Computed values

We ran PBE on the TiCo6Ge6 (10-11) surface in P6/mmm, hexagonal (7.6 Å thick film) and found that its surface energy γ is 1.48 J/m^2.